| compound | symmetry | theory | shear modulus of elasticity [GPa] | Young's modulus E [GPa] |
|---|---|---|---|---|
| BaRh2Si9 | C2/c | r²SCAN | 79 | 194 |
| LaNaNi | Cmcm | r²SCAN | 10 | 24 |
| C4Y3 | P4/mnc | r²SCAN | 75 | 187 |
| defect chalcopyrite CdIn2Te4 | I-4 | r2SCAN+rVV10 | 15 | 38 |
| As3SbSe6 | P-1 | r2SCAN+rVV10 | 13 | 33 |
| AlCu2GaS2Se2 | C2 | r²SCAN | 35 | 91 |
| As4BeMgSn2 | I-4 | r2SCAN+rVV10 | 33 | 84 |
| GaO8V3 | Cm | r2SCAN+U | 62 | 164 |
| As4O11Ta2 | P-1 | r²SCAN | 32 | 73 |
| Ca7GaIr16O48 | Cm | r²SCAN | 45 | 117 |
| B2CeNiRu2 | Cmmm | r²SCAN | 119 | 301 |
| Ir5Mo | Cmmm | r²SCAN | 221 | 551 |
| RhSSn | Pbca | r²SCAN | 75 | 188 |
| Rb2Hg3Te4 | Pbcn | r2SCAN+rVV10 | 9 | 24 |
| GaMnO5Sr2 | Ima2 | r²SCAN | 63 | 161 |
| O7W2Y2 | Cm | r2SCAN+rVV10 | 84 | 221 |